Simulation summary

With DFT (r2SCAN), we obtain for Ga substituting for Al (13-fold site) in Mn3Al9Si [P63/mmc] (1 in 18) a cell length a of 7.460 Å, a unit-cell parameter c of 7.700 Å, a mean dopant-site bond length (CN = 13) of 2.809 Å and an atomic volume change ΔΩ/Ω_0 of 0.068 %.

With DFT (r2SCAN), we obtain for the (110) surface of TiCo2Al3 [P4/mmm] (4.0 Å film) a surface energy γ of 2.01 J/m^2.

With DFT (r2SCAN), we obtain for Nb substituting for Ta in TaCuGa2 [P4/mmm] (1 in 8) a cell length a of 3.927 Å, a unit-cell parameter c of 3.778 Å, a mean dopant-site bond length (CN = 12) of 2.747 Å and an atomic volume change ΔΩ/Ω_0 of 0.090 %.

With DFT (PBEsol), we obtain for Br substituting for C in Nb2AlC MAX phase [P63/mmc] (1 in 8) an average DOS within approximately ±0.4 eV of the Fermi level of 0.398 states/eV per atom.

With hybrid DFT (HSE06), we obtain for orthorhombic CuSbSnS4 [Imma, #74] an average DOS within approximately ±0.4 eV of the Fermi level of 0.120 states/eV per atom.

With HISS+SOC, we obtain for orthorhombic ordered Hg0.5Zn0.5Te (100) [Pmn21, #31] (6.6 Å film) (remark: doubtful: it includes the strain energy of another functional's geometry) a surface energy γ of 0.25 J/m^2.

With hybrid DFT (HSE06), we obtain for orthorhombic Sr2Rh4Sn3Sb [C222, #21] an average DOS within approximately ±0.4 eV of the Fermi level of 0.415 states/eV per atom.

Calculations on W substituting for V (site 1 of 4) in V2O3F3 [P1] (1 in 12) with DFT (r2SCAN) yield a total spin magnetic moment of the cell of 7 Bohr magnetons and a maximum site-projected spin moment of 0.782 Bohr magnetons.

Calculations on SrRuFeGe2 [I-4m2] with hybrid DFT (HSE06) (remark: doubtful) yield a formation enthalpy of -0.41 eV atom⁻¹.

With HSEsol, we obtain for rhombohedral NiAg2Cu4 (11-20) [R3m, #160] (5.3 Å film) a magnetic moment per atom of 0.14 μ_B/atom.

Calculations on tetragonal Fe2PtAl3 [P4/mmm, #123] with BEEF-vdW yield a magnetic moment per atom of 0.05 μ_B/atom.

With hybrid DFT (HSE06), we obtain for Bi at the Se position in zincblende magnesium selenide [F-43m, #216] (1 in 27) a calculated maximum gap around the Fermi energy of 1.299 eV, a total spin magnetic moment of the cell of 1 Bohr magnetons and a maximum site-projected spin moment of 0.343 Bohr magnetons. In the lab, undoped MgSe (zincblende, F-43m) shows a band gap of 4.0 eV.